Calculated properties

- MgCr2SnSe6 in R3: DFT-r2SCAN rms atomic displacement of magnesium per Cartesian direction at 298 K 0.108 Å, rms atomic displacement of chromium per Cartesian direction at 298 K 0.082 Å, rms atomic displacement of tin per Cartesian direction at 298 K 0.089 Å, rms atomic displacement of selenium per Cartesian direction at 298 K 0.088 Å